Within HISS, orthorhombic AuCuGeLa$_2$SnZn$_4$ [Amm2, #38] is found to have a DOS near E$_F$ (about ±0.4 eV) of 0.321 states/eV per atom and an energy of mixing ΔE$_{mix}$ (reference states: La$_2$CuAuZn$_4$Ge$_2$ and La$_2$CuAuZn$_4$Sn$_2$, both in space group Amm2) of -0.535 meV/atom.
tetragonal SSe$_3$Zn$_4$ [I-42m, #121] was studied in DFT-PBEsol (remark: without LO-TO splitting), where its maximum zone-center phonon frequency (no LO-TO splitting) equals 298 cm-1.
hexagonal close-packed Pd was studied in vdW-DF-cx, where its wavenumber of the lowest-lying optical phonon at the Brillouin zone centre (negative if imaginary) equals 71.38 cm-1.
Within vdW-DF3-opt2, Al4P3Sb [Amm2] (+1% uniaxial strain along [100]) is found to have a calculated bandgap of 0.58 eV.
tetragonal F$_2$Rb [I4/mmm, #139] (+3% [100] uniaxial strain, lateral dimensions fixed) was studied in DFT-PBEsol (remark: without LO-TO splitting), where its maximum zone-center phonon frequency (no LO-TO splitting) equals 423 cm-1.
tetragonal CuOScTe [P4/nmm, #129] was studied in DFT (r2SCAN), where its theoretical density equals 6.201 g cm⁻³, its mean distance to the closest neighbouring atom equals 2.389 Å, its lattice parameter a equals 3.802 Å, its c equals 9.343 Å and its mean Te-site bond distance (CN = 4) equals 2.651 Å.
Pb5Si3 [Cm] (on the lattice of Sn5Si3) was studied in DFT-PBEsol (remark: without LO-TO splitting), where its maximum zone-center phonon frequency (no LO-TO splitting) equals 340 cm-1.
Hf2TaSe3Te3 [P3m1] (-3% biaxial strain in the (0001) plane) was studied in rVV10 (remark: without LO-TO splitting), where its maximum zone-center phonon frequency (no LO-TO splitting) equals 227 cm-1.
tetragonal C$_2$Ge$_3$La$_2$SiW$_4$ [I4mm, #107] (-0.8% axial strain in the [110] direction) was studied in DFT (r2SCAN), where its wavenumber of the lowest-lying optical phonon at the Brillouin zone centre (negative if imaginary) equals 68.80 cm-1.
Within hybrid DFT (HSE06), cubic Mo$_3$Ta [Fm-3m, #225] is found to have a DOS near E$_F$ (about ±0.2 eV) of 0.388 states/eV per atom and a mean Fermi velocity ⟨v$_F$⟩ of 8.760 10⁵ m/s.
Within HSEsol, trigonal Al$_2$BaH$_2$ [P-3m1, #164] is found to have a bulk modulus K of 45 GPa.
Within DFT (r2SCAN), rhombohedral Al$_2$GeMgO$_6$ [R3, #146] is found to have a cell volume per atom of 9.0 Å³ per atom.